Simulation summary

When the reaction N2* → 2 N* on Mo(110) precovered with 10.7 O per nm² (1.12 nm² cell) is calculated with rev-vdW-DF2 (remark: not checked against measurements; the layer rearranges into a higher form than its reference, and a lower one may exist; the layer has a lower arrangement that the search missed), the energy change of the surface reaction, each species adsorbed on its own is -2.53 eV. When the reaction Ru(tmm)* → Ru* + tmm* on Ru(10-11) (tmm: trimethylenemethane) is calculated with rev-vdW-DF2 (remark: this method puts whole depositions too far uphill), the energy change of the surface reaction, each species adsorbed on its own is -0.08 eV. When the reaction O-Hf(NEtMe)3* + N2H4 → O-Hf(NEtMe)2(NHNH2)* + HNEtMe (co-reactant's ligand exchange; following O-H* + Hf(NEtMe)4 → O-Hf(NEtMe)3* + HNEtMe; the grafted Hf is bonded to one O and one OH of the surface) on OH-terminated α-cristobalite SiO<sub>2</sub>(101), 4.9 single SiOH/nm² (1.63 nm² slab cell) is calculated with RPBE//r²SCAN+rVV10 (remark: not checked against measurements; other bonds change too), the reaction energy with both reactants and products at infinite separation is -1.54 eV and the E<sub>rxn</sub> with the gaseous product still adsorbed, relative to the separated reactants is -0.42 eV. We ran rev-vdW-DF2 on Al(N(CH<sub>3</sub>)<sub>3</sub>)_ads → Al_ads + N(CH<sub>3</sub>)<sub>3</sub>_ads on Al<sub>3</sub>Ta(110) (Al termination) (remark: this method puts whole depositions too far uphill) and found that its energy change of the surface reaction, each species adsorbed on its own is -0.45 eV. We ran r²SCAN+rVV10//rev-vdW-DF2 on the reaction Mo(HN(CH3)2)(N(CH3)2)(NH2)* → Mo(N(CH3)2)(NH2)* + HN(CH3)2* on Mo/N-terminated β-Mo2N(001) (remark: this method puts whole depositions too far uphill) and found that its energy change of the surface reaction, each species adsorbed on its own is -0.19 eV. When the reaction O-H* + MoO2(acac)2 → O-MoO2(acac)* + Hacac (MoO2(acac)2 = bis(acetylacetonato)dioxomolybdenum) on amorphous MoO3 with 4.1 OH per nm² (a model of molybdenum's native oxide) (1.46 nm² cell) is calculated with optB88-vdW//r²SCAN+rVV10 (remark: not checked against measurements; a structure isn't fully relaxed; one patch of a glass that a learned potential made), the reaction energy to the fully separated products, referenced to the separated reactants is -0.73 eV and the energy required to desorb the gaseous product is 0.59 eV. When the reaction RuO3(OH)* + H2 → RuHO2(OH)2* on AlN(0001), with NH2 on three in four of the top Al atoms and NH3 on the rest, carrying the product of N-H* + RuO4 → N-RuO3(OH)* (lateral cell area: 1.00 nm²) is calculated with rev-vdW-DF2//r²SCAN+rVV10 (remark: not checked against measurements; other bonds change too; the polar slab has an unscreened field; the reference surface relaxed to a lower form; the surface rearranged as it relaxed), the final-state energy with products adsorbed, relative to reactants at infinite separation is 0.59 eV. We ran r²SCAN+rVV10 on the reaction Ru(EtCp)2 → C14H17Ru* + H* (by C-H scission; Ru(EtCp)2 = bis(ethylcyclopentadienyl)ruthenium) at a full inhibitor layer of trichloro(propyl)silane (bound by Si(nPr)Cl3 → SiC3H7Cl2* + Cl*; 2.0 per nm²), less one molecule per cell, on Cu(111) (clean surface) (lateral cell area: 1.48 nm²) (remark: not checked against measurements; the inhibitors move aside, over an unknown barrier) and found that its final-state energy with products adsorbed, relative to reactants at infinite separation is -0.99 eV. We ran optB88-vdW//rev-vdW-DF2 on the reaction CH3NC(CH3)NCH* → CH3NC(CH3)N* + CH* on Al-terminated RuAl(100) (remark: not checked against measurements; the program warned about an electronic state) and found that its energy change of the surface reaction, each species adsorbed on its own is -0.28 eV. We ran optB88-vdW//rev-vdW-DF2 on the reaction CuCl* + Al* → AlCl* + Cu* on Al-terminated θ-CuAl2(001) precovered with 15.7 Al per nm² (simulation cell of 1.46 nm² in the surface plane) (remark: this method puts whole depositions too far uphill; the surface itself rearranges; an adsorbed state may be short-lived; it may split as it lands) and found that its energy change of the surface reaction, each species adsorbed on its own is -0.55 eV. We ran optB88-vdW//rev-vdW-DF2 on CH<sub>2</sub>NH<sub>2</sub>(ads) → CHNH<sub>2</sub>(ads) + H(ads) on tetragonal MoSi<sub>2</sub>(110) (Mo/Si termination) (remark: not checked against measurements) and found that its energy change of the surface reaction, each species adsorbed on its own is 0.27 eV. We ran optB88-vdW//rev-vdW-DF2 on scission of surface-bound P2 to 2 surface-bound P atoms on the Al/Sc termination of Al<sub>3</sub>Sc(111) (remark: not checked against measurements) and found that its energy change of the surface reaction, each species adsorbed on its own is -0.64 eV. We ran r²SCAN+rVV10//rev-vdW-DF2 on the reaction NiCp2* → Ni(cyclo[CCHCHCHCH])(Cp)* + H* on Ni/Si-terminated NiSi(111) (remark: this method puts whole depositions too far uphill) and found that its energy change of the surface reaction, each species adsorbed on its own is -1.97 eV. When the Ir(211) surface reaction C2(ad) → 2 C(ad) is calculated with rev-vdW-DF2 (remark: not checked against measurements), the energy change of the surface reaction, each species adsorbed on its own is 0.08 eV. We ran r²SCAN+rVV10 on the reaction Si-Si + NH3 → Si-NH2 + H-Si of one molecule with one Si-Si bond in hydrogenated a-Si containing 10 atomic percent hydrogen (represented by H<sub>12</sub>Si<sub>108</sub>) (at one 2.48 Å bond picked for a low transition state, with the attacked Si bonded to 1 H and 3 Si, and the leaving Si to 4 Si at angles of 101°, 118° and 126° to the bond) (remark: this method missed its lab check on reaction energies; a learned potential made the glass; some cells of the glass have a lower form) and found that its energy of the product minus that of the free molecule plus the empty glass is -0.60 eV.